DFT-LDA predicts that YCO3F (P-62m, No. 189) (remark: doubtful: it includes the strain energy of another functional's geometry) has a ΔHf of -2.99 eV per atom.
vdW-DF2 gives TaMo2N3 (Amm2, No. 38) a ΔHf of -0.51 eV per atom.
r2SCAN meta-GGA predicts that Hf3NbNi2 (Fmm2, No. 42) has a ΔHf of -0.29 eV per atom.
AM05 predicts that Na2HgTe2 (P21/m, No. 11) (remark: doubtful: it includes the strain energy of another functional's geometry) has a ΔHf of -0.45 eV per atom.
r2SCAN+D3(BJ) gives GeSbSe3 (R-3, No. 148) a ΔHf of -0.28 eV per atom.
DFT (PBEsol) gives Li3VSe4 (P-43m, No. 215) a ΔHf of -0.91 eV per atom.
r2SCAN+rVV10 gives Cd7S3Te4 (Imm2) (remark: doubtful: it includes the strain energy of another functional's geometry) a ΔHf of -0.62 eV per atom.
r2SCAN+SOC predicts that MgCd2Be2Te5 (I-4m2, No. 119) has a ΔHf of -0.56 eV per atom.
DFT (PBEsol) predicts that Nb2Zn (I4/mcm, No. 140) has a ΔHf of 0.02 eV per atom.
r2SCAN meta-GGA gives ZrNi4Cu (F-43m, No. 216) a ΔHf of -0.34 eV per atom.
SOGGA gives Sc2FeCuCo4C2 (I4/mmm) a ΔHf of -0.24 eV per atom.
DFT (PBEsol) predicts that MgCdZn3Se5 (R3m, No. 160) has a ΔHf of -0.74 eV per atom.